Calculated properties

Task: estimate the r2SCAN+rVV10 result for a surface O atom (bonded to 3 In, and to Ga of the adsorbate; 0.4 Å below the adsorbate-free surface's top heavy atom) beside the adsorbed product of the step O-H* + GaEt3 → O-GaEt2* + C2H6 on surface-hydroxylated bixbyite-structured In2O3(111) bearing 3.4 bridge-bonded OH per nm² (adsorbate coverage of 0.56 per nm²) (remark: the product may have lower forms).
Answer: length of the shortest oxygen–indium bond 2.16 angstrom, maximum O–In bond length 2.32 angstrom and O–Ga bond length to the adsorbate 1.93 angstrom